crystal, space group, system, method, result
(100)-oriented tetragonal InN4Sc2Y surface, I-4m2, 11.6 Å film, HSEsol, theoretical band gap 1.93 eV
hexagonal Li3Sb, P63/mmc, -, RPBE+D3, E_form -0.63 eV per atom